Calculated properties

Crystal; System; Functional; Remark; Change in apparent activation energy relative to the clean surface, both measured from the gas phase [eV]
elementary step N2H4(ad) → NH2NH(ad) + H(ad) on acac-modified Rh(111) (ligand density 1.9 nm⁻²); 1.57 nm² cell, acac: acetylacetonate; optB88-vdW//rev-vdW-DF2; "the same calculation in rev-vdW-DF2 missed its lab check on clean surfaces' barriers; the barrier may be too high, as the path starts above the reactants' lowest state; the clean surface's cell may differ in width"; -0.05
reaction Mo((CH3)3CN)2(N(CH3)2)2* → Mo(CH3C(CH2)(CH3)N)((CH3)3CN)(N(CH3)2)2* + H* on Mo(110) precovered with 9.1 NH per nm²; 1.75 nm² cell; rev-vdW-DF2; "this method missed its lab check on clean surfaces' barriers; the layer rearranges into a higher form than its reference, and a lower one may exist; getting through the layer probably has a higher barrier; it binds differently on the clean surface"; 3.34
reaction Ir(acac)3* → Ir(acac)2* + acac* on Ir(111) precovered with 3.7 NH per nm²; 1.61 nm² cell, acac: acetylacetonate; rev-vdW-DF2; "this method missed its lab check on clean surfaces' barriers; the search may have missed a lower arrangement of the layer; the clean surface was searched harder than the layer; it binds differently on the clean surface; the clean surface's value is doubtful"; 1.20
the reaction Ru(PhEt)(chd)* → Ru(cyclo[C(CHCH3)CHCHCHCHCH])(chd)* + H* on Ru(0001) precovered with 1.3 PhEt per nm²; 1.59 nm² cell, PhEt: ethylbenzene, chd: 1,3-cyclohexadiene; RPBE//rev-vdW-DF2; -; 1.37